First-principles data

Compound & Symmetry & System & Method & Bulk modulus B [GPa] & measured \\
\hline
high-temperature clinopyroxene LiCrSi2O6 & - & - & r²SCAN & 136 & - \\
trinickel tellurate & Pc & - & r²SCAN & 188 & - \\
MoFeP & Pnma & no spin & r²SCAN & 291 & - \\
K3Sc3Zr2O10 & Ama2 & - & r2SCAN+rVV10 & 82 & - \\
MnBe & P6_3/mmc & - & r²SCAN & 97 & - \\
La3MnAs3O & R3m & - & r²SCAN & 74 & - \\
CsMgInBi2 & I-4m2 & - & r2SCAN+rVV10 & 23 & - \\
Zr2Ti4Ag3 & I4/mmm & - & r²SCAN & 114 & - \\
Zn3NiS4 & Pm-3m & - & r²SCAN & 101 & - \\
Sr2VSiO6 & Fm-3m & - & r²SCAN & 195 & - \\
Ru2Ga3 & I4/mmm & no spin & r²SCAN & 192 & - \\
Ta3VC4 & Pm-3m & treated as non-magnetic & r²SCAN & 331 & - \\
Pd4BiSb12 & P1 & - & r²SCAN & 66 & - \\
NiSc4BN4 & P4/nmm & - & GGA-PBE & 198 & - \\
BiAu3S3 & R3c & - & r²SCAN & 36 & - \\
Li4Cd6Se5S3 & P-4m2 & - & r²SCAN & 48 & - \\
Nb5VSn2 & P-4m2 & - & GGA-PBE & 159 & - \\
Li3Co2GaO6 & P-3m1 & - & r2SCAN+U & 156 & - \\
holmium sesquisulfide & Pnma & - & GGA-PBE & 80 & - \\
TiMnRuSb & F-43m & - & r²SCAN & 218 & - \\
La2B7C & P4bm & treated as non-magnetic & GGA-PBE & 182 & - \\
CoNi2Sn4 & C2/m & - & r²SCAN & 116 & - \\
TaWRe & P4mm & - & r²SCAN & 305 & - \\
TiAl3 & P63/mmc & - & GGA-PBE & 104 & TiAl3 (tI8, I4/mmm): bulk modulus = 105.6 GPa (polycrystal, average of single-crystal constants) \\
Ni2CuZn & P4/mmm & - & r²SCAN & 182 & - \\
LuNiAs & P63/mmc & no spin & r²SCAN & 123 & - \\
BaAg2O4 & P4_2/mmc & - & r2SCAN+rVV10 & 54 & - \\
TlIrCl6 & F-43m & - & r²SCAN & 14 & - \\
Rh3Tl4Bi2 & I4/mcm & - & r²SCAN & 83 & - \\
EuCrN3 & Pm-3m & - & GGA-PBE & 208 & - \\
Sc3FeAl3Si2 & P-62m & - & r²SCAN & 108 & - \\
CsEuI3 & Pnma & - & r2SCAN+rVV10 & 15 & - \\